{"compound": "rhenium ruthenium boride (Re2RuB2)", "space_group": "P63/mmc", "system": "ISPIN = 1", "method": "r²SCAN", "G [GPa]": 196, "Young's modulus (Y) [GPa]": 498}
{"compound": "intermetallic CsKTlGa2", "space_group": "I4/mmm", "method": "r²SCAN", "G [GPa]": 11, "Young's modulus (Y) [GPa]": 27}
{"compound": "KAu2SbP2", "space_group": "C2/c", "method": "r2SCAN+rVV10", "G [GPa]": 18, "Young's modulus (Y) [GPa]": 48}
{"compound": "PdSe", "space_group": "P42/m", "method": "r²SCAN", "G [GPa]": 25, "Young's modulus (Y) [GPa]": 69}
{"compound": "intermetallic Ti5Sn", "space_group": "Cmmm", "method": "r²SCAN", "G [GPa]": 37, "Young's modulus (Y) [GPa]": 99}
{"compound": "intermetallic K2Na13Bi5", "space_group": "Immm", "method": "r2SCAN+rVV10", "G [GPa]": 13, "Young's modulus (Y) [GPa]": 32}
{"compound": "intermetallic YCdSn", "space_group": "P63/mmc", "method": "r²SCAN", "G [GPa]": 35, "Young's modulus (Y) [GPa]": 89}
{"compound": "Mn2O3(OH)", "space_group": "Pm", "method": "r2SCAN+U", "G [GPa]": 95, "Young's modulus (Y) [GPa]": 232}
{"compound": "antifluorite beryllium carbide", "experiment": "Young's modulus 314.4 GPa (CaF2 type)", "method": "PBE", "G [GPa]": 230, "Young's modulus (Y) [GPa]": 501}
{"compound": "La2MgNi2", "space_group": "P4/mbm", "method": "r²SCAN", "G [GPa]": 21, "Young's modulus (Y) [GPa]": 56}
{"compound": "Cs2BeSiO4", "space_group": "C2", "method": "r2SCAN+rVV10", "G [GPa]": 17, "Young's modulus (Y) [GPa]": 44}
{"compound": "K9Mg8Sb7O30", "space_group": "Cm", "method": "r2SCAN+rVV10", "G [GPa]": 33, "Young's modulus (Y) [GPa]": 87}